Computed values

| Formula | Space group | System | Method | Remark | EA [eV] |
|---|---|---|---|---|---|
| LiScPdSn | #216 | (110) slab, 4.6 Å film | r2SCAN+D3(BJ) | - | 2.80 |
| cadmium diarsenide | #14 | (001) slab, 8.2 Å film | PBEsol | doubtful: the cells may differ in a second way, such as a distortion that only some of them made, so their differences needn't come from the stated change | 4.19 |
| Rb2KOCl | #63 | (110) slab, 11.8 Å film | r2SCAN | - | 0.81 |
| Ga3B2NP4 | #160 | (11-20) slab, 6.9 Å film | PBEsol | - | 4.45 |
| In2Ga3N3As2 | #8 | (010) slab, 3.6 Å film | r2SCAN | - | 3.48 |
| CaSn2Te3 | #71 | (100) slab, 11.2 Å film | HSE06 | - | 3.60 |
| Ba5P4 | Cmce | (001) surface, 8.3 Å film | mBEEF | - | 1.29 |
| Ga5NAs4 | #44 | (100) slab, 5.8 Å film | BEEF-vdW | - | 4.69 |
| wolframite-type magnesium molybdate | #13 | (010) slab, 5.7 Å film | HSE06 | - | 3.38 |
| AcPtI | - | neutral Pt vacancy in a sheet, 24-atom cell | HISS | - | 4.32 |
| CuCdAlTe3 | Cm | (010) surface, 8.7 Å film | HSE06 | - | 3.40 |
| RbLiRuF6 | P312 | (11-20) surface, 10.6 Å film | HSE06 | - | 5.48 |